First-principles data

PBE predicts that Cd on the Al site in a sheet of aluminium trichloride (substituted fraction x = 1/8) has a substitution energy of 3.8 eV.
PBE gives Sb substituting for Nb in TaNbCN [R3m] (1 in 7) a substitution energy of 5.7 eV.
LDA predicts that W on the Nb site in Li2TaNbO6 [R3, No. 146] (substituted fraction x = 1/4) (remark: doubtful: it includes the strain energy of another functional's geometry) has a substitution energy of 2.5 eV.
LDA gives N on the O site (site 1 of 2) in barium zirconium oxide [I4/mcm, No. 140] (substituted fraction x = 1/18) (remark: doubtful: it includes the strain energy of another functional's geometry) a substitution energy of 5.3 eV.
PBE gives Co substituting for Fe (site 1 of 2) in LaBiFe2O6 [R3] (1 in 6) a substitution energy of 1.2 eV.
PET-OMat-S+D3(BJ) (machine-learned potential) gives Pb on the Sc site in Sc2InN3 [Immm, No. 71] (substituted fraction x = 1/10) a substitution energy of 6.9 eV.
SCAN predicts that As on the C site in wurtzite carborundum (substituted fraction x = 1/24) (remark: doubtful: it includes the strain energy of another functional's geometry) has a substitution energy of 4.8 eV.
rVV10 gives B substituting for Si in Ge2Si [P21/m] (1 in 8) (remark: doubtful: it includes the strain energy of another functional's geometry) a substitution energy of 0.7 eV.
r2SCAN+rVV10 predicts that Cu on the Sn site in tetragonal tin(II) oxide (substituted fraction x = 1/16) has a substitution energy of 1.8 eV.
vdW-DF-cx gives La on the Ba site in rhombohedral barium metatitanate (-1.6% biaxial strain in the (0001) plane, 1/7 doping) (remark: doubtful: it includes the strain energy of another functional's geometry) a substitution energy of -1.2 eV.
PET-OMat-S (machine-learned potential) predicts that Pb substituting for Al in Cu2InAlO4 [P-1] (1 in 4) has a substitution energy of 5.1 eV.
PBE predicts that Br on the Se site (site 4 of 5) in Cd6SSe5 [Cm, No. 8] (substituted fraction x = 1/15) has a substitution energy of 0.4 eV.